First-principles data

compound	space group	case	method	remark	result
AlB2-type MgB2	P6/mmm	Bi substituting for Mg, 12.5% Bi	GGA-PBEsol	-	average DOS within approximately ±0.4 eV of the Fermi level 0.218 states/eV per atom
Sr2Pt3Zn6	P-62m	(10-10) surface, 6.7 Å film	r2SCAN+SOC	doubtful: it includes the strain energy of another functional's geometry	surface energy σ 0.97 J m-2
orthorhombic Cs4N6BrCl	Cmmm	-	mTASK	-	electron effective mass m* 1.33 m_0
Fe5CoPd3Pt	Pmm2	-	PET-OMat-S (machine-learned potential)	-	ΔHf -0.06 eV/atom
triclinic Na2In2AsP	P-1	-	SevenNet-l3i5 (machine-learned potential)	-	atomic volume 27.1 Å³ per atom
tetragonal CaFe2SiP	I4mm	-	r2SCAN+rVV10	-	average DOS within approximately ±0.4 eV of the Fermi level 0.716 states/eV per atom
cubic LiScPdSn	F-43m	substitutional Pb on the Sn site (Pb_Sn), 1 of 8 replaced	HSE	-	calculated widest band gap in the vicinity of the Fermi level 0.581 eV; calculated ε(lowest unoccupied) − ε(highest occupied) 0.581 eV
gurimite (barium orthovanadate)	-	substitutional Ti on the vanadium site (Ti_V), 1 of 4 replaced	GGA-PBEsol	-	substitution energy E_sub 1.77 eV
monoclinic Hf2Se3 (010) surface	C2/c	16.7 Å thick layer	r²SCAN	-	average DOS within approximately ±0.2 eV of the Fermi level 0.490 states/eV per atom
tetragonal NiZrGeAs (100) surface	P4/nmm	5.6 Å thick layer	HSE	doubtful: it includes the strain energy of another functional's geometry	surface energy σ 1.86 J m-2
bromargyrite (silver(I) bromide)	-	neutral interstitial Cu atom (Cu_i), in the bromine-rich limit, using a cell of 32 atoms	GGA-PBEsol	doubtful	E_f 1.57 eV
monoclinic Rb3LuF6	C2/m	substitutional Cl on the F site (Cl_F) (3-fold site), 1 of 18 replaced	r²SCAN	-	substitution energy E_sub 1.83 eV